{"compound": "PdZrHfMg", "space_group": "P4mm", "method": "PET-OMAD-S (machine-learned potential)", "remark": "without LO-TO splitting", "maximum zone-center phonon frequency (no LO-TO splitting) [cm-1]": 252}
{"compound": "AgY3Mg2", "space_group": "P4/mmm", "system": "neutral Ag vacancy, 24-atom cell, from the pure elements", "method": "r²SCAN", "defect formation enthalpy ΔH_f [eV]": 1.61}
{"compound": "Bi2SrO6", "space_group": "P-31m", "method": "r²SCANh", "theoretical bandgap energy [eV]": 2.47, "expt.": "optical gap = 1.93 eV (diffuse reflectance)"}
{"compound": "HfGe2Si3N8", "space_group": "C2/m", "method": "HISS", "theoretical widest gap in the density of states around E_F [eV]": 3.207, "theoretical E_LUMO − E_HOMO [eV]": 3.207}